First-principles data

Crystal  Space group  System  Functional  Remark  Result
TaZrC2  P4/mmm  -  DFT-PBE  -  elastic stiffness constant C13 107.0 GPa; elastic stiffness constant C33 621.6 GPa; elastic stiffness constant C44 179.9 GPa; unscreened plasma energy averaged over polarisation directions 6.248 eV; ab-plane unscreened plasma frequency 6.142 eV; Drude plasma energy ħω_p along the c axis 6.454 eV
NbTiN2  P4/mmm  on the lattice of HfTiN2  DFT-r2SCAN  -  elastic stiffness constant C13 114.8 GPa; elastic stiffness constant C33 524.6 GPa; elastic stiffness constant C44 124.8 GPa; ν (Hill average) 0.252; polycrystalline longitudinal sound velocity 8.261 km s⁻¹; polycrystalline transverse sound velocity 4.756 km s⁻¹
CsTlBr2  P-3m1  -  DFT-PBEsol  -  elastic stiffness constant C13 12.44 GPa; elastic stiffness constant C33 26.86 GPa; elastic stiffness constant C44 10.59 GPa; ν (Hill average) 0.335; polycrystalline longitudinal sound velocity 2.160 km s⁻¹; polycrystalline transverse sound velocity 1.077 km s⁻¹
Li2TaSbO6  R3  -  DFT-PBEsol  -  elastic stiffness constant C13 98.06 GPa; elastic stiffness constant C33 289.6 GPa; elastic stiffness constant C44 124.0 GPa; ν (Hill average) 0.206; polycrystalline longitudinal sound velocity 6.567 km s⁻¹; polycrystalline transverse sound velocity 3.995 km s⁻¹
HfTaC2  P-4m2  -  DFT-PBEsol  -  elastic stiffness constant C13 164.2 GPa; elastic stiffness constant C33 282.3 GPa; elastic stiffness constant C44 78.63 GPa; ν (Hill average) 0.345; polycrystalline longitudinal sound velocity 5.213 km s⁻¹; polycrystalline transverse sound velocity 2.534 km s⁻¹
GaTaC2  R3m  -  DFT-PBE  -  elastic stiffness constant C13 91.17 GPa; elastic stiffness constant C33 263.3 GPa; elastic stiffness constant C44 45.34 GPa; ν (Hill average) 0.320; polycrystalline longitudinal sound velocity 5.431 km s⁻¹; polycrystalline transverse sound velocity 2.793 km s⁻¹
HfSi5N8  R-3m  -  DFT-PBE  -  elastic stiffness constant C13 105.3 GPa; elastic stiffness constant C33 484.4 GPa; elastic stiffness constant C44 176.2 GPa
MgZnSe2  R3m  -  DFT-PBEsol  -  elastic stiffness constant C13 35.64 GPa; elastic stiffness constant C33 96.36 GPa; elastic stiffness constant C44 15.98 GPa
ScYAlN3  P3m1  -  DFT-PBE  -  elastic stiffness constant C13 87.01 GPa; elastic stiffness constant C33 410.9 GPa; elastic stiffness constant C44 113.0 GPa; ν (Hill average) 0.258; polycrystalline longitudinal sound velocity 8.315 km s⁻¹; polycrystalline transverse sound velocity 4.748 km s⁻¹
WMoS2Se2  P-6m2  -  GFN1-xTB (tight binding)  doubtful: it relaxed to a cell whose proportions differ from the given one's by over 8%  elastic stiffness constant C13 10.44 GPa; elastic stiffness constant C33 89.88 GPa; elastic stiffness constant C44 12.13 GPa; ν (Hill average) 0.250
HgZnSiS4  I-4  -  DFT-PBE  -  elastic stiffness constant C13 32.98 GPa; elastic stiffness constant C33 56.40 GPa; elastic stiffness constant C44 28.61 GPa
LiAuO  I4/mmm  -  DFT-PBE  -  elastic stiffness constant C13 46.32 GPa; elastic stiffness constant C33 80.64 GPa; elastic stiffness constant C44 16.96 GPa; ν (Hill average) 0.346; polycrystalline longitudinal sound velocity 3.357 km s⁻¹; polycrystalline transverse sound velocity 1.630 km s⁻¹